{"formula": "SnKFI2", "sg": "P21/m, #11", "xc": "rVV10", "remark": "doubtful", "electron effective mass m* [m_0]": 0.64}
{"formula": "Mg4P6As12S", "sg": "I-43m, #217", "xc": "PBEsol", "remark": "doubtful: the gap is so narrow that the bands may be inverted", "electron effective mass m* [m_0]": 0.87}
{"formula": "CaSiF6", "sg": "R-3, #148", "xc": "r²SCAN", "electron effective mass m* [m_0]": 0.59}
{"formula": "Co4P4Se3S", "sg": "R3", "xc": "r²SCAN", "electron effective mass m* [m_0]": 3.80}
{"formula": "ScYAs2O8", "sg": "I-4m2, #119", "xc": "mBJ", "electron effective mass m* [m_0]": 0.92}
{"formula": "ordered Mg0.25Cd0.25Zn0.5Te0.75S0.25", "sg": "Cm, #8", "xc": "r²SCAN", "electron effective mass m* [m_0]": 0.18}
{"formula": "Ca3Se2Te", "sg": "P-3m1, #164", "xc": "SCAN", "electron effective mass m* [m_0]": 0.39}
{"formula": "ScLiBr4", "sg": "P2/m, #10", "xc": "TASK", "remark": "doubtful", "electron effective mass m* [m_0]": 1.64}
{"formula": "SnGa4Sb2Se", "sg": "I-42m, #121", "xc": "mBJ", "electron effective mass m* [m_0]": 0.05}
{"formula": "Sn2CaTe3", "sg": "P-3m1, #164", "xc": "TM", "electron effective mass m* [m_0]": 0.18}
{"formula": "RbKAuP", "sg": "P21/m", "xc": "PBEsol", "electron effective mass m* [m_0]": 0.28}
{"formula": "Bi2Au3K2Cs", "sg": "R-3m, #166", "xc": "optPBE-vdW", "electron effective mass m* [m_0]": 0.24}
{"formula": "ScAg5F8", "sg": "C2/m, #12", "xc": "LDA", "electron effective mass m* [m_0]": 0.56}
{"formula": "KAlS2", "sg": "I-42d", "xc": "PBEsol", "electron effective mass m* [m_0]": 0.31}
{"formula": "Mg2CdZn2S5", "sg": "R3m", "xc": "vdW-DF-cx", "electron effective mass m* [m_0]": 0.19}
{"formula": "GaNaS2", "sg": "P-3m1, #164", "xc": "PBEsol", "electron effective mass m* [m_0]": 0.45}
{"formula": "Sr4As2HBr", "sg": "R-3m, #166", "xc": "MS1", "electron effective mass m* [m_0]": 0.68}
{"formula": "RhMnTiSi", "sg": "F-43m, #216", "xc": "HSE06", "electron effective mass m* [m_0]": 0.53}
{"formula": "AlGa2AsSe2S", "sg": "Cm, #8", "xc": "PBEsol", "electron effective mass m* [m_0]": 0.12}
{"formula": "Ca3SbIBr2", "sg": "P4/mmm", "xc": "PBEsol", "electron effective mass m* [m_0]": 0.31}
{"formula": "ZrAuGa", "sg": "F-43m", "xc": "WC", "electron effective mass m* [m_0]": 0.37}
{"formula": "RhKTe2", "sg": "R-3m, #166", "xc": "LDA", "electron effective mass m* [m_0]": 0.20}
{"formula": "PbB2ZrS3O3", "sg": "P1, #1", "xc": "r²SCAN", "electron effective mass m* [m_0]": 1.18}
{"formula": "InNaBr4", "sg": "I-4, #82", "xc": "PBEsol", "electron effective mass m* [m_0]": 0.61}
{"formula": "LiHfNO", "sg": "Pmmn", "xc": "BLYP", "electron effective mass m* [m_0]": 0.64}
{"formula": "ZnPb2O2BrCl", "sg": "Cm, #8", "xc": "rVV10+U", "electron effective mass m* [m_0]": 0.44}
{"formula": "Y2TeSeF2", "sg": "C2/m, #12", "xc": "EV93", "remark": "doubtful", "electron effective mass m* [m_0]": 0.49}
{"formula": "ordered Pb2BeS1.5Se1.5", "sg": "C2/m, #12", "xc": "PBEsol", "remark": "doubtful: the gap is so narrow that the bands may be inverted", "electron effective mass m* [m_0]": 0.21}
{"formula": "Zn4RbP3", "sg": "R-3m, #166", "xc": "PBEsol+U", "electron effective mass m* [m_0]": 0.29}
{"formula": "ZnCd2Mg3Te6", "sg": "P-4m2, #115", "xc": "rev-vdW-DF2", "electron effective mass m* [m_0]": 0.09}
{"formula": "VRuP", "sg": "F-43m", "xc": "r²SCAN", "electron effective mass m* [m_0]": 0.45}
{"formula": "YMgNO", "sg": "P4/mmm, #123", "xc": "r²SCAN", "electron effective mass m* [m_0]": 0.30}